Li2SnTeO6 [Pnn2] by r2SCAN → shear modulus 64 GPa, Young's modulus 162 GPa
Nb2SrK2O7 [I4/mmm, no. 139] by HSE06 → computed band gap 2.91 eV
VCu8Ba15O24 [C2, no. 5] by r2SCAN+U → volume 17.0 Å³/atom
IrNiPr2 [P2_1/m, no. 11], neutral vacancy on the Ni sublattice (V(Ni)) by r2SCAN (remark: 4f moments left out) → change of the net moment by a vacancy 0.00 μB